evGW0@r²SCAN predicts that InKCl₃ in R3 (biaxially strained by +1% in the (0001) plane) has a calculated bandgap energy of 4.59 eV.
B1WC predicts that Sr2Sc2O5 in C2/m (at 10 GPa) has a calculated direct band gap of 4.856 eV.
r²SCAN gives NiAgCu3 in Imm2 (+1.5% biaxial strain in the (001) plane) a longest center-to-vertex distance in the Ag coordination polyhedron of 2.799 Å.
PET-MAD-S 1.6 (machine-learned potential) gives Si₅C₄Ge in I4̄ (remark: without LO-TO splitting) a highest-frequency Γ mode without LO–TO splitting of 765 cm⁻¹.
SOGGA gives PtIn2 in Fm-3m (remark: without LO-TO splitting) a highest-frequency Γ mode without LO–TO splitting of 143 cm⁻¹.
PET-OMat-S (machine-learned potential) gives Mg₃BN₃ in P4/mmm (P4/mmm before relaxation) (remark: without LO-TO splitting) a highest-frequency Γ mode without LO–TO splitting of 1721 cm⁻¹.
r²SCAN predicts that Ca2AuPd in P4/mmm has a formation energy of -0.75 eV atom⁻¹.
optPBE-vdW predicts that IrSc₂ in I4/mmm has a formation energy of -0.71 eV atom⁻¹.